Calculated properties

PBEsol run on SnSi7 [P3m1], on the lattice of GeSi7 finished: density of states within about 0.2 eV of the Fermi energy = 0.108 states/eV per atom
PBE run on Mo5 W3 [Im-3m] finished: density of states within about 0.2 eV of the Fermi energy = 0.565 states/eV per atom
r2SCAN run on C1 N3 V4 [P3m1], -2.25% uniaxial strain parallel to [11-20] finished: density of states within about 0.2 eV of the Fermi energy = 0.622 states/eV per atom, strain energy per atom = 2.093 meV per atom, uniaxial tensile stress (negative in compression) = -3.216 GPa
PBE run on C2 Hf1 Ta1 [R-3m], +0.8% uniaxial strain parallel to [1-100] finished: density of states within about 0.2 eV of the Fermi energy = 0.282 states/eV per atom, mean magnitude of the group velocity on the Fermi surface = 7.370 10⁵ m/s, strain energy per atom = 1.115 meV per atom, uniaxial tensile stress (negative in compression) = 3.780 GPa
WC run on Au1 Ni1 O2 [P-4m2] finished: density of states within about 0.2 eV of the Fermi energy = 0.683 states/eV per atom
SCAN run on Ni1 Te2 Zr6 [P-62m] finished: density of states within about 0.2 eV of the Fermi energy = 0.525 states/eV per atom
PBE+SOC run on Hf1 Mo1 P2 [P-3m1] finished: density of states within about 0.2 eV of the Fermi energy = 0.397 states/eV per atom
PBEsol run on Ir1 Mo6 Pt1 [Pm-3] finished: density of states within about 0.2 eV of the Fermi energy = 1.206 states/eV per atom
PBEsol run on Ni3 Pt1 Si4 [Pm], at 2.5 gigapascals finished: density of states within about 0.2 eV of the Fermi energy = 0.292 states/eV per atom
PBE run on C1 N1 Ti2 [R-3m] finished: density of states within about 0.2 eV of the Fermi energy = 0.323 states/eV per atom, mean magnitude of the group velocity on the Fermi surface = 6.125 10⁵ m/s
PBE run on Au1 Mn2 Ni1 Pb2 [R3m] finished: density of states within about 0.2 eV of the Fermi energy = 0.491 states/eV per atom, spin polarization near the Fermi level = -5.54 %, maximum spin magnetic moment on a single atom = 3.955 μ_B
PBE run on Cu1 Li1 O4 [Amm2], at the lattice parameters of AgCuO4 finished: density of states within about 0.2 eV of the Fermi energy = 1.130 states/eV per atom
r2SCAN run on F6 K1 Rb2 V1 [Fm-3m] finished: density of states within about 0.2 eV of the Fermi energy = 0.758 states/eV per atom, spin polarization near the Fermi level = 100 %, maximum spin magnetic moment on a single atom = 1.872 μ_B
AM05 run on Ru2CoNi [P3m1] finished: density of states within about 0.2 eV of the Fermi energy = 1.214 states/eV per atom, mean magnitude of the group velocity on the Fermi surface = 3.054 10⁵ m/s, spin polarization near the Fermi level = -19.47 %, maximum spin magnetic moment on a single atom = 1.430 μ_B
PBEsol run on Al3 Cu3 Ni2 [P4mm], at 10 gigapascals finished: density of states within about 0.2 eV of the Fermi energy = 0.374 states/eV per atom
LDA run on Al1 Co1 Cu1 Ru1 [I-4m2] finished: density of states within about 0.2 eV of the Fermi energy = 1.089 states/eV per atom, mean magnitude of the group velocity on the Fermi surface = 2.064 10⁵ m/s, spin polarization near the Fermi level = -25.40 %, maximum spin magnetic moment on a single atom = 0.984 μ_B
PBEsol run on Au2 Cu2 In1 Sn1 [I4mm] finished: density of states within about 0.2 eV of the Fermi energy = 0.296 states/eV per atom
LDA run on O5 Ti1 W1 [Amm2] finished: density of states within about 0.2 eV of the Fermi energy = 0.093 states/eV per atom
PBE+D3(BJ) run on Ag1 Ga1 Sb2 Se5 [P3m1] finished: density of states within about 0.2 eV of the Fermi energy = 0.223 states/eV per atom
GFN1-xTB (tight binding) run on rock-salt BP finished: density of states within about 0.2 eV of the Fermi energy = 0.387 states/eV per atom, mean magnitude of the group velocity on the Fermi surface = 10.99 10⁵ m/s, energy difference ΔE with respect to the zincblende phase = 958.1 meV per atom
PBEsol run on Cr1 P1 [P63/mmc] finished: density of states within about 0.2 eV of the Fermi energy = 0.601 states/eV per atom, mean magnitude of the group velocity on the Fermi surface = 3.571 10⁵ m/s
WC run on Co1 Ge2 [P-3m1] finished: density of states within about 0.2 eV of the Fermi energy = 0.709 states/eV per atom, maximum spin magnetic moment on a single atom = 0.000 μ_B
PBEsol run on Cd1 H2 Li1 [P4/mmm], at 5 gigapascals finished: density of states within about 0.2 eV of the Fermi energy = 0.158 states/eV per atom, mean magnitude of the group velocity on the Fermi surface = 9.696 10⁵ m/s
r2SCAN run on Ga2 O6 Pb1 Zn1 [P-6m2] (remark: doubtful) finished: density of states within about 0.2 eV of the Fermi energy = 0.122 states/eV per atom